Computed values

1. Zr2TeSe6 (C2/m): r2SCAN+rVV10 Zr-site bond length averaged over the 6 nearest neighbours 2.702 Å